Computed values

formula; case; method; remark; result
fluorinated β-Ga2O3(010), with 11.6 F per nm²; ligand transfer F* + SiH2Cl2 → Cl* + SiH2FCl, which hands Cl to a top Ga atom (originally bonded to 3 F and 2 O), 1.37 nm² cell; r²SCAN+rVV10; the surface is metastable, as it has a lower form; "Bader charge of the reacting Ga atom in the activated complex 2.03 e; Bader charge of the reacting F atom in the activated complex -0.85 e; Bader charge of the reacting Si atom in the activated complex 2.93 e; Bader charge of the reacting Cl atom in the activated complex -0.58 e"
clean In₀.₅Ga₀.₅As(110); "etch step *AsH2 + *AsH → *As + AsH3(g) (AsH3 forming from AsH2 and a neighbouring AsH; once the site has reacted with 3 HCl), 1.46 nm² supercell"; r²SCAN+rVV10; "the alloy is an ordered stand-in; the saddle covers only a later part of the step; charges from the smooth valence density"; "Bader charge QB (reacting Ga, TS) 0.71 e; Bader charge QB (reacting In, TS) 0.88 e; Bader charge QB (reacting H, TS) 0.01 e"